- CoGeIrSc (F-43m, no. 216): HSE06 theoretical Eg 0.00 eV
- 1T-S₂V (P-3m1, no. 164), (10-10)-plane biaxial strain: -1.5%, cell clamped out of plane: SCAN+rVV10 theoretical Eg 0.00 eV
- HNaSe (P4/nmm, no. 129): HSE06+D3(BJ) theoretical Eg 3.34 eV
- NbRb₃Se₃Te (R3m, no. 160): DD-RSH-CAM theoretical Eg 3.37 eV
- AlV₂ (Cmcm, no. 63): PBEsol theoretical Eg 0.00 eV
- Fe₃HfP₂Ti (R3m, no. 160): PBEsol theoretical Eg 0.75 eV
- AgCu₂GaTe₄ (I-42m, no. 121), +1% equibiaxial strain in (001): r2SCAN theoretical Eg 0.00 eV
- CoPS (Pmn2₁, no. 31): LDA theoretical Eg 0.00 eV [observed: CoPS (pyrite-type derivative, tetragonal): band gap 0.4 eV (298 K)]
- Ga₂STe₂ (Imm2, no. 44): PBEsol theoretical Eg 1.29 eV
- CsNa₂O₄P (I-42m, no. 121): HSE06 theoretical Eg 5.70 eV
- ReWCr10 (P-1): BEEF-vdW theoretical Eg 0.00 eV
- F₆GaK₂Li (Fm-3m, no. 225), at a pressure of 7.5 GPa: revPBE0 theoretical Eg 10.38 eV
- CN₃Ti₄ (Cmmm, no. 65): HSE06 theoretical Eg 0.00 eV
- Al₂CuIS₃ (Cm, no. 8), +3% axial strain in the [100] direction: HSE03 theoretical Eg 2.55 eV
- CaAgGa3 (I4mm), on the lattice of BaAgGa3: PBEsol theoretical Eg 0.00 eV
- Pb₇S₆Se (R-3, no. 148): B3PW91 theoretical Eg 1.39 eV